Simulation summary

* molybdenum ditelluride (MoTe$_2$), two-dimensional (2D) nanosheet, two layers, parallel, Te over Te: HSE06@PBE (remark: doubtful: the step to a band edge, which was taken from another method's bands, may not hold here) calculated bandgap 1.51 eV
* BiSbSe$_2$Te, two-dimensional (2D) nanosheet, two layers, parallel, Se over Te: HSE (remark: doubtful: the result may have an error that comes from the set-up or the analysis) valence band maximum below the vacuum level 5.87 eV
* trigonal Mn2Ni2SeSTe2 (P3m1, No. 156), 1 + 1 superlattice: GGA-PBE (remark: doubtful) DOS within ~0.4 eV of E$_F$ 0.541 states/eV per atom, DOS spin polarization near E$_F$ 23.53 %, maximum atom-resolved spin moment 3.744 μB
* cubic antiperovskite Cu$_3$NPd: GGA-PBE ΔH$_f$ 0.11 eV/atom
* Si$_2$TiV (Immm): PET-OMat-S (machine-learned potential) average volume per atom 13.8 Å³/atom
* LaTeBr (Pnma): GGA-PBE ΔH$_f$ -1.82 eV/atom
* Cu4CoNiSn2 (Amm2), 1 + 1 superlattice: GGA-PBE average bond length from Co to its 12 closest atoms 2.691 angstrom
* Mo$_2$SSe$_2$Te (R3m), 1 + 1 superlattice: LAK effective mass of electrons 0.69 m_0
* PdPtAs4 (P-1), 1 + 1 superlattice: GGA-PBE hole effective mass (harmonic mean over directions) 0.771 m_0, G$_{Hill}$ 42.78 GPa, Hill Young's modulus E$_H$ 109.0 GPa, highest Γ-point phonon frequency of the simulation cell 268.8 cm⁻¹, isotropic Poisson ratio (VRH) 0.274, longitudinal acoustic velocity (polycrystalline average) 4.141 km s⁻¹
* ZnCCo3 (Pm-3m): SevenNet-0 (machine-learned potential) average volume per atom 10.5 Å³/atom
* NbSeTe, two-dimensional (2D) nanosheet, two layers, turned 180°, Se over a hollow: PBE+D3(BJ) calculated bandgap 0.00 eV
* AgGaSSe (P$\bar{4}$), 2 + 2 superlattice: GGA-PBEsol average volume per atom 22.8 Å³/atom
* BiSbSeTe$_2$, two-dimensional (2D) nanosheet: r²SCAN+rVV10 (remark: doubtful) EA 4.38 eV
* NaTi2O3 (P-3m1): SevenNet-l3i5 (machine-learned potential) ΔH$_f$ -2.45 eV/atom
* AgCuNiSn (Pm): GGA-PBEsol DOS within ~0.4 eV of E$_F$ 0.444 states/eV per atom
* CGeNbSn (P3m1): r²SCAN+rVV10 (remark: doubtful: it includes the strain energy of another functional's geometry) ΔH$_f$ 0.63 eV/atom
* hafnium disulphide (HfS$_2$), two-dimensional (2D) nanosheet: HSE06@PBE calculated bandgap 2.13 eV
* GeSSe, two-dimensional (2D) nanosheet, two layers, turned 180°, Se over Se: PBEsol+D3(BJ) calculated bandgap 0.00 eV
* platinum diselenide (PtSe$_2$), two-dimensional (2D) nanosheet, two layers, parallel, Se over a deeper Se: PBE+D3(BJ) valence band maximum below the vacuum level 4.79 eV
* PtSe$_4$Sn (C2/m): rev-vdW-DF2 average bond length from Se to its 3 closest atoms 2.639 angstrom
* SbGaSe2S, sheet: PBE+D3(BJ) (remark: doubtful) valence band maximum below the vacuum level 5.49 eV
* AlGaN$_4$Sc$_2$ (P4/mmm), 2 + 2 superlattice: GGA-PBE ΔH$_f$ -1.13 eV/atom
* monoclinic Ni2 Pt1 Ru1 Si4 (Pm, #6): GGA-PBE DOS within ~0.4 eV of E$_F$ 0.322 states/eV per atom
* MoS$_2$Se$_2$W (P$\bar{6}$m2), 1 + 1 superlattice: PBE+D3(BJ) density 7.505 g/cm3, average nearest-neighbor distance 2.469 angstrom, a-axis length 3.214 angstrom, c 12.41 angstrom, average bond length from Mo to its 6 closest atoms 2.414 angstrom, average bond length from W to its 6 closest atoms 2.525 angstrom
* Cd$_3$S$_2$SeTeZn (Pm), 2 + 2 superlattice: GGA-PBE ΔH$_f$ -0.58 eV/atom
* Cd$_3$SSe$_2$TeZn (Pm), 3 + 3 superlattice: HSE06@PBE (remark: doubtful: the cells may differ in a second way, such as a distortion that only some of them made, so their differences needn't come from the stated change) calculated bandgap 1.22 eV
* AlGeLa$_2$Pt$_4$Si$_2$ (P4mm), 1 + 1 superlattice: GGA-PBE ΔH$_f$ -1.07 eV/atom
* ordered AlTe$_{0.5}$Se$_{0.5}$, two-dimensional (2D) nanosheet, two layers, parallel, Se over Al: HSE06@PBE (remark: doubtful) EA 3.50 eV
* CsNaTe (P4/nmm): PBE+D3(BJ) ΔH$_f$ -1.04 eV/atom
* PtSeTe, sheet, two layers, turned 180°, Te over Se: SCAN (remark: doubtful) EA 5.24 eV
* BiRuO3 (R3c): SevenNet-0 (machine-learned potential) (remark: doubtful: it relaxed to a cell whose proportions differ from the given one's by over 8%) compression modulus 116 GPa
* ordered AlSb$_{0.5}$As$_{0.5}$ (Pmc2$_1$), 1 + 1 superlattice: PBE+D3(BJ) average volume per atom 25.8 Å³/atom